According to MACE-MPA-0 (machine-learned potential), Zr$_{4}$PtSi$_{3}$ [Pm] has a ΔH$_{f}$ of -0.9 eV atom⁻¹.
According to PET-OMat-S (machine-learned potential), Ta$_{2}$Nb$_{3}$VN$_{6}$ [P3m1] (P3m1 order with 0% unlike pairs) has a ΔH$_{f}$ of -1.1 eV atom⁻¹.
According to DFT-PBE, Zn$_{2}$SSe [P$\bar{4}$m2] has a ΔH$_{f}$ of -0.8 eV atom⁻¹.
According to PET-OMat-S (machine-learned potential), Nb$_{2}$RuCu [P4mm] has a ΔH$_{f}$ of 0.0 eV atom⁻¹.